Computed values

crystal & case & method & remark & result \\
\hline
methylated a-SiO2 representing SiOCH, with surface densities of 2.8 nm⁻² for Si-CH3 and 1.4 nm⁻² for OH & reaction OH* + EtSH → SEt* + H2O (EtSH = ethanethiol), supercell area 1.45 nm², p_gas = 10 Pa & transition-state theory on r2SCAN+rVV10 & this method missed its lab check on sticking probabilities; one patch of a glass that a learned potential made; the slab may have a lower form; with estimated vibrations & Arrhenius parameter Ea for the rate constant from the adsorbed state at 250 °C 1.59 eV; log10 of the prefactor of the reaction from the adsorbed state in s⁻¹ at 250 °C 11.5; lg(k/s⁻¹) for the reaction starting from the adsorbed state, 250 °C -3.9; log10(k_−1/s⁻¹) for the reverse step at 250 °C 3.8; lg of the reactive collision probability at the surface at 250 °C -15.0 \\
a-Si3N4 with 4.3 NH2/nm² and 4.3 NH/nm² & reaction N-H* + Ru(EtCp)2 → N-Ru(EtCp)* + EtCpH (Ru(EtCp)2 = bis(ethylcyclopentadienyl)ruthenium) at a full inhibitor layer of acetic acid (bound by AcOH + NH2* → C2H3O2* + NH3; 4.3 per nm²), supercell area 1.16 nm², p_gas = 10 Pa & transition-state theory on optB88-vdW//r2SCAN+rVV10 & not checked against measurements; a spectator ligand has slipped on or left its metal; its edge-sharing tetrahedra may be unusually reactive; one patch of a glass that a learned potential made; the slab has a lower form; with estimated vibrations & Arrhenius parameter Ea for the rate constant from the adsorbed state at 250 °C 2.75 eV; lg(k/s⁻¹) for the reaction starting from the adsorbed state, 250 °C -13.5; log10(k_−1/s⁻¹) for the reverse step at 250 °C 6.8; lg of the reactive collision probability at the surface at 250 °C -22.8 \\
ZnO(0001) (wurtzite, hydroxylated, bridging OH 5.6/nm²) & reaction O-H* + Hf(NMe2)4 → O-Hf(NMe2)3* + HNMe2 (Hf(NMe2)4 = tetrakis(dimethylamido)hafnium), supercell area 1.08 nm², p_gas = 10 Pa & transition-state theory on r2SCAN+rVV10 & this method missed its lab check on sticking probabilities; crowded by its periodic images; includes a rearrangement of the surface; the polar slab has an unscreened field & Arrhenius parameter Ea for the rate constant from the adsorbed state at 250 °C 0.47 eV; log10 of the prefactor of the reaction from the adsorbed state in s⁻¹ at 250 °C 12.4; lg(k/s⁻¹) for the reaction starting from the adsorbed state, 250 °C 7.8 \\
bare Ru(0001) & reaction MoO2Cl2 → MoOCl2* + O* at a full inhibitor layer of butanethiol (bound by BuSH → C4H9S* + ½ H2; 5.7 per nm²), 1.57 nm² cell, gas at 10 Pa & transition-state theory on optB88-vdW//r2SCAN+rVV10 & not checked against measurements; from a constrained structure, not a true saddle; the inhibitors move aside, over an unknown barrier; the top may be a constrained point on the way into the layer; with estimated vibrations & Arrhenius parameter Ea for the rate constant from the adsorbed state at 400 °C 2.08 eV; lg(k/s⁻¹) for the reaction starting from the adsorbed state, 400 °C -3.0; log10(k_−1/s⁻¹) for the reverse step at 400 °C -1.2; log10 of the forward turnover frequency in s⁻¹ at 400 °C, neglecting the reverse reaction -10.7 \\
amorphous HfO2 with 6.7 OH per nm² & reaction [C4H9S]* + Ru(tmm)(CO)3 → [C4H9S]Ru(tmm)(CO)2* + CO (Ru(tmm)(CO)3 = tricarbonyl(trimethylenemethane)ruthenium) at a full inhibitor layer of butanethiol (bound by BuSH + OH* → C4H9S* + H2O; 3.3 per nm²), 1.19 nm² cell, gas at 10 Pa & transition-state theory on optB88-vdW//r2SCAN+rVV10 & not checked against measurements; an unconfirmed saddle; one patch of a glass that a learned potential made; with estimated vibrations & Arrhenius parameter Ea for the rate constant from the adsorbed state at 250 °C 1.57 eV; lg(k/s⁻¹) for the reaction starting from the adsorbed state, 250 °C -1.4; log10(k_−1/s⁻¹) for the reverse step at 250 °C 7.1; lg of the reactive collision probability at the surface at 250 °C -12.0 \\
Cu2O(100) surface bearing 5.6 bridging OH groups per nm², representing the native oxide of copper & reaction Ru(tmm)(CO)3 → Ru(tmm)(CO)2* + CO (Ru(tmm)(CO)3 = tricarbonyl(trimethylenemethane)ruthenium) at a full inhibitor layer of acetylacetone (enol) (bound by Hacac + OH* → C5H7O2* + H2O; 2.8 per nm²), less one molecule per cell,, supercell area 1.43 nm², p_gas = 10 Pa & transition-state theory on optB88-vdW//r2SCAN+rVV10 & not checked against measurements; from a constrained structure, not a true saddle; with estimated vibrations & Arrhenius parameter Ea for the rate constant from the adsorbed state at 250 °C 1.71 eV; lg(k/s⁻¹) for the reaction starting from the adsorbed state, 250 °C -4.1; log10(k_−1/s⁻¹) for the reverse step at 250 °C 8.3; lg of the reactive collision probability at the surface at 250 °C -15.0 \\
bare Cu(111) surface & reaction Ru(EtCp)2 → C14H17Ru* + H* (by C-H scission; Ru(EtCp)2 = bis(ethylcyclopentadienyl)ruthenium) at a full inhibitor layer of diethyl sulfide (bound by Et2S → C4H9S* + ½ H2; 2.7 per nm²), less one molecule per cell,, supercell area 1.48 nm², p_gas = 10 Pa & transition-state theory on r2SCAN+rVV10 & not checked against measurements; the inhibitors move aside, over an unknown barrier; with estimated vibrations & Arrhenius parameter Ea for the rate constant from the adsorbed state at 250 °C 1.11 eV; log10 of the prefactor of the reaction from the adsorbed state in s⁻¹ at 250 °C 13.9; lg(k/s⁻¹) for the reaction starting from the adsorbed state, 250 °C 3.1; log10(k_−1/s⁻¹) for the reverse step at 250 °C 4.8; lg of the reactive collision probability at the surface at 250 °C -6.0 \\
bare Mo(110) & reaction Mo(NtBu)2(NMe2)2 → Mo(NtBu)2(NMe2)* + NMe2* (Mo(NtBu)2(NMe2)2 = bis(tert-butylimido)bis(dimethylamido)molybdenum) at a full inhibitor layer of butanal (bound by butanal → C4H7O* + ½ H2; 5.9 per nm²), 1.54 nm² cell, gas at 10 Pa & transition-state theory on optB88-vdW//r2SCAN+rVV10 & not checked against measurements; a structure isn't fully relaxed; from a constrained structure, not a true saddle; with estimated vibrations & Arrhenius parameter Ea for the rate constant from the adsorbed state at 250 °C 4.83 eV; lg(k/s⁻¹) for the reaction starting from the adsorbed state, 250 °C -38.1; lg of the reactive collision probability at the surface at 250 °C -49.8 \\
4H-SiC(0001):H (one Si–H bond per topmost Si) & reaction Si-H* + Hf(NMe2)4 → Si-Hf(NMe2)3* + HNMe2 (Hf(NMe2)4 = tetrakis(dimethylamido)hafnium), supercell area 0.98 nm², p_gas = 10 Pa & transition-state theory on ωB97M-V//r2SCAN+rVV10 & r2SCAN+rVV10 missed its lab check on sticking probabilities; from a constrained structure, not a true saddle; on the hexagonally stacked one of this polytype's two terraces; with estimated vibrations & Arrhenius parameter Ea for the rate constant from the adsorbed state at 250 °C 0.89 eV; lg(k/s⁻¹) for the reaction starting from the adsorbed state, 250 °C 1.3; lg of the reactive collision probability at the surface at 250 °C -11.6 \\
bare C54 TiSi2(001) surface & reaction Ru(chd)(CO)3 → Ru(chd)(CO)2* + CO* (with further changes of bonds; Ru(chd)(CO)3 = tricarbonyl(1,3-cyclohexadiene)ruthenium), supercell area 1.57 nm², p_gas = 10 Pa & transition-state theory on optB88-vdW//r2SCAN+rVV10 & r2SCAN+rVV10 missed its lab check on sticking probabilities; includes a rearrangement of the surface; other bonds change too; the adsorbed molecule has a nearly broken bond; the slab has a lower form; with estimated vibrations & Arrhenius parameter Ea for the rate constant from the adsorbed state at 250 °C 0.73 eV; lg(k/s⁻¹) for the reaction starting from the adsorbed state, 250 °C 6.1 \\
bare W(110) surface & reaction Mo(PhEt)2 → C16H19Mo* + H* (by C-H scission; Mo(PhEt)2 = bis(ethylbenzene)molybdenum) at a full inhibitor layer of butylphosphonic acid (bound by BuPO3H2 → PC4H10O3* + ½ H2; 5.4 per nm²), less one molecule per cell,, supercell area 1.48 nm², p_gas = 10 Pa & transition-state theory on optB88-vdW//r2SCAN+rVV10 & not checked against measurements; an unconfirmed saddle; the reference layer relaxed to a lower form; with estimated vibrations & Arrhenius parameter Ea for the rate constant from the adsorbed state at 250 °C 2.09 eV; lg(k/s⁻¹) for the reaction starting from the adsorbed state, 250 °C -8.5; log10(k_−1/s⁻¹) for the reverse step at 250 °C 9.3; lg of the reactive collision probability at the surface at 250 °C -20.0 \\
(3 NH2 + 1 NH3) per 4 top Al atoms on AlN(0001) & reaction N-H* + MoCl5 → N-MoCl4* + HCl, supercell area 1.00 nm², p_gas = 10 Pa & transition-state theory on optB88-vdW//r2SCAN+rVV10 & r2SCAN+rVV10 missed its lab check on sticking probabilities; a lower path may exist; a proton moves first, over the path's highest saddle; includes a surface proton's move; other bonds change too; the polar slab has an unscreened field & Arrhenius parameter Ea for the rate constant from the adsorbed state at 250 °C 0.49 eV; lg(k/s⁻¹) for the reaction starting from the adsorbed state, 250 °C 8.8 \\
bare NiSi(010), in the setting Pnma, whose b is the shortest axis & reaction SiMe3(NMe2) → C5H14NSi* + H* (by C-H scission; SiMe3(NMe2) = (dimethylamino)trimethylsilane), 1.13 nm² cell, gas at 10 Pa & transition-state theory on rev-vdW-DF2//r2SCAN+rVV10 & this method missed its lab check on sticking probabilities; the slab has a lower form; with estimated vibrations & Arrhenius parameter Ea for the rate constant from the adsorbed state at 250 °C 0.94 eV; lg(k/s⁻¹) for the reaction starting from the adsorbed state, 250 °C 3.3; log10(k_−1/s⁻¹) for the reverse step at 250 °C 7.1; lg of the reactive collision probability at the surface at 250 °C -4.5 \\
amorphous MoO3 with 4.1 OH per nm² (a model of molybdenum's native oxide) & reaction RuO4 → RuO4 (which only trades O with the surface, and is left with no bond to it), 1.46 nm² cell, gas at 10 Pa & transition-state theory on rev-vdW-DF2//r2SCAN+rVV10 & this method missed its lab check on sticking probabilities; an upper limit; from a constrained structure, not a true saddle; one patch of a glass that a learned potential made; with estimated vibrations & Arrhenius parameter Ea for the rate constant from the adsorbed state at 250 °C 1.02 eV; lg(k/s⁻¹) for the reaction starting from the adsorbed state, 250 °C 3.4; log10 of the forward turnover frequency in s⁻¹ at 250 °C, neglecting the reverse reaction -5.7 \\
hydroxylated monoclinic ZrO2(-111) with 4.5 bridging OH nm⁻² & reaction O-H* + HfCp2Me2 → O-Hf(C5H5)2Me* + CH4 (HfCp2Me2 = bis(cyclopentadienyl)dimethylhafnium), supercell area 1.33 nm², p_gas = 10 Pa & transition-state theory on HSE06-D3(BJ)//r2SCAN+rVV10 & r2SCAN+rVV10 missed its lab check on sticking probabilities; includes a rearrangement of the surface & Arrhenius parameter Ea for the rate constant from the adsorbed state at 250 °C 0.41 eV; lg(k/s⁻¹) for the reaction starting from the adsorbed state, 250 °C 8.0 \\
OH-terminated amorphous Al2O3 (7.2 OH nm⁻²) & reaction OH* + EtOH → OEt* + H2O (EtOH = ethanol), supercell area 1.11 nm², p_gas = 10 Pa & transition-state theory on optB88-vdW//r2SCAN+rVV10 & r2SCAN+rVV10 missed its lab check on sticking probabilities; one patch of a glass that a learned potential made; the slab has a lower form & Arrhenius parameter Ea for the rate constant from the adsorbed state at 250 °C 0.81 eV; lg(k/s⁻¹) for the reaction starting from the adsorbed state, 250 °C 4.9; log10(k_−1/s⁻¹) for the reverse step at 250 °C 10.3; lg of the reactive collision probability at the surface at 250 °C -2.2 \\
TiN(111) covered by a complete O layer continuing the N sublattice, with H on one third of the O atoms & reaction OH* + BuSH → SBu* + H2O (BuSH = butanethiol), supercell area 0.93 nm², p_gas = 10 Pa & transition-state theory on r2SCAN+rVV10 & this method missed its lab check on sticking probabilities & Arrhenius parameter Ea for the rate constant from the adsorbed state at 250 °C 3.00 eV; log10 of the prefactor of the reaction from the adsorbed state in s⁻¹ at 250 °C 12.2; lg(k/s⁻¹) for the reaction starting from the adsorbed state, 250 °C -16.8; log10(k_−1/s⁻¹) for the reverse step at 250 °C -9.1; lg of the reactive collision probability at the surface at 250 °C -27.1 \\